{"formula": "Ba4Zr3PbO12", "sg": "Im-3m", "case": "+1.6% uniaxial strain along [111]", "xc": "rMGGAC", "calculated lowest direct band-gap energy E_dir [eV]": 3.417}
{"formula": "tetragonal Cr2RuIr5", "sg": "I4/mmm", "xc": "DFT (PBEsol)", "remark": "doubtful: the cell and its end members may not have kept one structure", "ΔE_mix vs. Pm-3m CrIr3 and Pm-3m CrRu3 [meV per atom]": -18.27}
{"formula": "Mg3Sr", "sg": "Fm-3m", "xc": "DFT (r2SCAN)", "bulk resistivity at room temperature [uOhm cm]": 23.4}
{"formula": "rhombohedral AgCuBr6", "sg": "R-3", "xc": "DFT (r2SCAN)", "remark": "doubtful", "calculated bandgap energy [eV]": 0.00}
{"formula": "Li2AcInSe3S", "sg": "Cm", "xc": "DFT (PBEsol)", "bulk elastic modulus [GPa]": 50}
{"formula": "monoclinic WMo2SSe5", "sg": "Cm", "xc": "BEEF-vdW", "directionally averaged hole effective mass (harmonic mean) [m_e]": 1.143}
{"formula": "tetragonal AgHg2InS4", "sg": "I-42m", "case": "+3% uniaxial deformation along [001]", "xc": "SOGGA", "strain energy [meV per atom]": 1.682, "uniaxial tensile stress (negative in compression) [GPa]": 0.775}
{"formula": "Nb6MoW2Pt3", "sg": "Immm", "xc": "DFT (PBEsol)", "remark": "doubtful: the cell and its end members may not have kept one structure", "ΔE_mix vs. Fm-3m Nb2MoPt and Fm-3m Nb2WPt [meV per atom]": -1.513}